DFT results

| Crystal | Space group | Theory | Volume [Å³ per atom] |
|---|---|---|---|
| SrAu₄Bi₄ | I4/m, tetragonal | r²SCAN | 27.6 |
| Ta2PtNiCu2Al2 | P-4m2 | HSE | 14.2 |